First-principles data

| Compound | Space group | Case | Functional | Remark | Mean voltage with Li down to 0.05 V by the RPA [V] |
|---|---|---|---|---|---|
| MoP2 | Cmc21 | - | the RPA on a reaction (on r2SCAN's orbitals) | - | 0.80 |
| Cu2MoSe4 | I-42m | - | the RPA on a reaction (on r2SCAN's orbitals, with some energies from r2SCAN) | from its rivals | 1.67 |
| copper niobium oxide CuNbO₃ | C2/m, #12 | - | the RPA on a reaction (on r2SCAN's orbitals, with some energies from r2SCAN) | from its rivals | 1.23 |
| nickel manganese sulfide NiMn₂S₄ | Imma, #74 | reaction: anode_Li | the RPA on a reaction (on r2SCAN's orbitals, with some energies from r2SCAN) | from its rivals | 1.73 |